Formula, Symmetry, Method, Conduction-band effective mass [m₀]
NaNi3O6, "C2/m, no. 12", r²SCAN+U, 2.30